DFT results

formula	symmetry	theory	ΔE_f [eV per atom]
Cs2NaInBr6	Fm-3m	MACE-MPA-0 (machine-learned potential)	-1.56